Calculated properties

VReBr₆ in P3̄1m, trigonal / r2SCAN+U / density: 4.82 g/cm³ / energy above competing phases: 14 meV/atom
FeN in F4̄3m, cubic / r²SCAN / density: 5.30 g/cm³ / energy above competing phases: -106 meV/atom / cohesive energy: 4.88 eV/atom
Co₂Pd₂Pt₆Si in P4/mmm, tetragonal / r²SCAN / density: 15.63 g/cm³ / energy above competing phases: 69 meV/atom / cohesive energy: 5.37 eV/atom / states at Fermi level: 0.72 per eV per atom
Rb₂MnCl₄ in I4/mmm, tetragonal / r2SCAN+U+rVV10 / density: 3.03 g/cm³ [measured: density 2.96 g/cm³ (K2NiF4 type, pycnometry)]
RbSe in P6̄2m, hexagonal / PBE / density: 3.36 g/cm³ / energy above competing phases: -37 meV/atom / cohesive energy: 2.64 eV/atom
NaVMoCl₆ in P312, trigonal / r2SCAN+U+rVV10 / density: 2.91 g/cm³ / energy above competing phases: 35 meV/atom
CuReO4 in P-1, no spin / r²SCAN / density: 2.61 g/cm³ / cohesive energy: 5.19 eV/atom [measured: CuReO4 (phase not stated): density 5.7 g/cm³]
Gd₂Al₇ in Imma, orthorhombic / r²SCAN / density: 4.84 g/cm³ / energy above competing phases: 22 meV/atom / cohesive energy: 4.07 eV/atom / states at Fermi level: 0.28 per eV per atom
CsCrF₅ in Immm, orthorhombic / r2SCAN+U / density: 4.00 g/cm³ / energy above competing phases: 44 meV/atom
Zr2Hg3Ge2Te2 in I4/mmm / r²SCAN / density: 8.90 g/cm³ / cohesive energy: 3.37 eV/atom / states at Fermi level: 0.231 per eV per atom
W₂SeS₂Cl in Pmm2, orthorhombic / r2SCAN+rVV10 / density: 8.26 g/cm³ / energy above competing phases: 419 meV/atom / cohesive energy: 4.92 eV/atom / states at Fermi level: 0.43 per eV per atom
RaVHO₂ in C2/m, monoclinic / r2SCAN+U+rVV10 / density: 7.49 g/cm³ / energy above competing phases: -72 meV/atom
Tl4MoO5 in P21 / r²SCAN / density: 6.74 g/cm³ / energy above competing phases: 54 meV/atom / cohesive energy: 4.13 eV/atom
RbCl₃ in Pa3̄, cubic / r²SCAN / density: 2.41 g/cm³ / energy above competing phases: 13 meV/atom / cohesive energy: 2.37 eV/atom
LaMnO₃ in Pnma, orthorhombic / r²SCAN / density: 6.68 g/cm³ / cohesive energy: 6.15 eV/atom / states at Fermi level: 0.094 per eV per atom [measured: density 6.57 g/cm³, cohesive energy 6.084 eV per atom (perovskite)]
LaAuZnGe in Cmcm, no spin / r²SCAN / density: 9.06 g/cm³ / cohesive energy: 3.87 eV/atom / states at Fermi level: 0.32 per eV per atom